Simulation summary

Formula, Symmetry, System, Functional, Remark, Result
monoclinic SrCaAuO2Cl, "P2/m, #10", -, PBEsol, -, static dielectric constant 9.2
cubic ZrNbW4, "F-43m, #216", "neutral vacancy on the Zr sublattice, 24-atom cell", r²SCAN, -, density of states within about 0.4 eV of the Fermi level 0.524 states/eV per atom
monoclinic CePd2Al3In5, "Cm, #8", -, PET-OMat-S (machine-learned potential), -, formation energy -0.36 eV/atom
monoclinic MgCdZnSe3, "Cm, #8", "neutral vacancy on the Zn sublattice, 36-atom cell", PBEsol, "doubtful: the moment doesn't fit the electron count, so bands are partly filled on this k-mesh", net spin moment of the cell 1.418 μB; largest spin moment on one atom 0.162 μB